Relaxed structures from a DFT study of the aqueous oxidation of the Ga-As bond of GaCl2(H2O)-AsH2 (a cluster model of GaAs) by H2O2; 3 further explicit waters, multistep oxidation

They can include metastable forms and fragments. Learned potentials proposed many of the starting structures.

An intermediate (1 As, 2 Cl, 1 Ga, 12 H and 6 O atoms, singlet), relaxed in B3LYP-D4 in a continuum of water:
22
pbc="F F F"
O 1.05 0.168 -0.969
Ga -0.108 1.505 -0.395
Cl -1.747 1.173 1.125
Cl -0.116 3.528 -1.347
As -1.787 0.521 -2.32
O -0.191 -1.638 2.105
O -2.261 -1.207 -2.061
O 1.268 2.073 1.042
O 1.945 0.016 2.496
O -0.133 -2.175 -0.605
H 1.899 0.202 -0.5
H 0.399 -1.345 -0.783
H -3.178 1.086 -2.485
H -1.385 0.488 -3.782
H -0.155 -1.961 1.173
H -1.535 -1.642 -1.547
H 1.553 1.301 1.636
H 1.001 2.799 1.629
H 2.751 -0.401 2.156
H 1.221 -0.65 2.353
H 0.369 -2.908 -0.993
H -0.859 -0.932 2.072

The products' complex (1 As, 2 Cl, 1 Ga, 12 H and 6 O atoms, singlet), relaxed in B3LYP-D4 in a continuum of water:
22
pbc="F F F"
O 1.528 2.113 1.362
Ga 0.112 -1.331 1.339
Cl 1.914 -1.883 2.482
Cl -1.624 -2.599 1.829
As 0.875 -2.692 -1.491
O -0.358 0.439 1.915
O 0.427 -1.211 -0.472
O 2.046 0.892 -0.984
O -2.465 1.271 0.672
O -1.561 0.214 -1.636
H 1.203 3.017 1.229
H 1.764 1.775 0.455
H 2.209 -2.127 -1.984
H 0.142 -2.202 -2.74
H 0.368 1.137 1.735
H -1.214 0.786 1.479
H 1.446 0.113 -0.839
H 1.692 1.34 -1.766
H -2.256 0.885 -0.221
H -3.268 0.818 0.971
H -0.837 -0.342 -1.246
H -2.144 -0.412 -2.091

A reactant or product on its own (1 As, 2 Cl, 1 Ga, 4 H and 2 O atoms, singlet), relaxed in B3LYP-D4 in a continuum of water:
10
pbc="F F F"
O 1.228 0.911 0.597
Ga -0.704 0.751 0.109
Cl -0.686 1.376 -1.995
Cl -1.793 2.142 1.415
O -1.077 -0.979 0.495
As -0.378 -2.453 -0.338
H 1.491 0.473 1.427
H 1.62 1.804 0.612
H -0.754 -2.088 -1.781
H 1.053 -1.937 -0.54
